Calculated properties

According to r2SCAN, Al5P4As in I-4m2, #119 (ε_[100] = -3.6%, uniaxial) (remark: without LO-TO splitting) has a highest optical phonon frequency at Γ of 495 1/cm.